Simulation summary

r²SCAN-D4//ωB97X-D3(BJ) run on gas-phase dissociative electron attachment e⁻ + Ru(CO)2(CNMe) → Ru(CO)2 + CNMe⁻ (as loosely held pieces), CNMe: methyl isocyanide (remark: not checked against measurements) finished: thermochemical threshold energy at 0 K = 2.11 eV
ωB97M-V//ωB97X-D3(BJ) run on gas-phase dissociative ionization e⁻ + allyl → CH2CHCH⁺ (rearranged) + H + 2 e⁻, parent molecule: allyl radical (remark: not checked against measurements) finished: thermochemical threshold energy at 0 K = 11.82 eV
PBE0-D3(BJ)//ωB97X-D3(BJ) run on gas-phase dissociative ionization e⁻ + Pt(MeCp)Me2 → PtMe2⁺ + MeCp + 2 e⁻ (remark: not checked against measurements) finished: thermochemical threshold energy at 0 K = 10.59 eV
r²SCAN-D4//ωB97X-D3(BJ) run on the gas-phase dissociative electron attachment e⁻ + Mo(O)H → MoO + H⁻ (remark: not checked against measurements) finished: thermochemical threshold energy at 0 K = 2.21 eV
r²SCAN-D4//ωB97X-D3(BJ) run on gas-phase ion-pair formation e⁻ + SbH2(iPr) → SbH2⁻ + iPr⁺ + e⁻ (remark: not checked against measurements) finished: thermochemical threshold energy at 0 K = 8.01 eV
CCSD(T)//ωB97X-D3(BJ) run on dipolar dissociation (DD) channel e⁻ + Te(NCO)2 → [NCO]⁻ + [Te(NCO)]⁺ + e⁻ (gas phase) (remark: not checked against measurements) finished: thermochemical threshold energy at 0 K = 7.69 eV
PBE0-D3(BJ)//ωB97X-D3(BJ) run on gas-phase dissociative electron attachment e⁻ + TeMe(CF3) → TeMe + CF3⁻ (remark: not checked against measurements) finished: thermochemical threshold energy at 0 K = 0.65 eV
PBE0-D3(BJ)//ωB97X-D3(BJ) run on gas-phase ion-pair formation e⁻ + Ti(NH2)2(NMe2) → Ti(NH2)(NMe2)⁺ + NH2⁻ + e⁻ (remark: not checked against measurements) finished: thermochemical threshold energy at 0 K = 9.45 eV
r²SCAN-D4//ωB97X-D3(BJ) run on gas-phase dissociative ionization e⁻ + GeH2(thf) → GeH2⁺ (as loosely held pieces) + THF + 2 e⁻, thf: tetrahydrofuran (remark: not checked against measurements) finished: thermochemical threshold energy at 0 K = 9.74 eV
B2GP-PLYP-D3(BJ)//ωB97X-D3(BJ) run on dissociative electron attachment to gas-phase PCl5 yielding Cl⁻ and PCl4 (remark: not checked against measurements) finished: thermochemical threshold energy at 0 K = -1.24 eV
PBE0-D3(BJ)//ωB97X-D3(BJ) run on electron-attachment-induced NH2 loss from gas-phase HfCl3(NH2) giving HfCl3⁻ (remark: not checked against measurements) finished: thermochemical threshold energy at 0 K = 3.35 eV
CCSD(T)//ωB97X-D3(BJ) run on reaction Rh(O)H2(g) + e⁻ → Rh(O)H⁻(g) + H(g) (remark: not checked against measurements; some of this molecule's thresholds have a large triples correction; a ground state's spin is unsure) finished: thermochemical threshold energy at 0 K = 0.63 eV
PBE0-D3(BJ)//ωB97X-D3(BJ) run on gas-phase ion-pair formation e⁻ + MnMe(CO)4 → MnMe(CO)3⁻ + CO⁺ + e⁻ (remark: not checked against measurements; the double hybrid and the other functionals disagree) finished: thermochemical threshold energy at 0 K = 13.64 eV
r²SCAN-D4//ωB97X-D3(BJ) run on gas-phase dissociative electron attachment e⁻ + GeH3Me → GeH2Me + H⁻ (remark: not checked against measurements) finished: thermochemical threshold energy at 0 K = 2.80 eV
ωB97M-V//ωB97X-D3(BJ) run on ion-pair dissociation of gaseous Se(SH) into Se⁺ and SH⁻ by electron impact (remark: not checked against measurements) finished: thermochemical threshold energy at 0 K = 10.13 eV
r²SCAN-D4//ωB97X-D3(BJ) run on e + BBr3(THF) → BBr3⁻ + THF (dissociative attachment, gas phase), thf: tetrahydrofuran (remark: not checked against measurements) finished: thermochemical threshold energy at 0 K = -0.28 eV